Calculated properties

orthorhombic SnPb2S3 in Immm, +4.5% biaxial strain in the (001) plane | PBEsol | frequency of the lowest Γ-point optical mode (negative values denote imaginary frequencies) -106.7 1/cm
trigonal GaYN2 in P3m1 | SevenNet-0+D3(BJ) (machine-learned potential) (remark: doubtful: it relaxed to a cell whose proportions differ from the given one's by over 8%) | frequency of the lowest Γ-point optical mode (negative values denote imaginary frequencies) 121.1 1/cm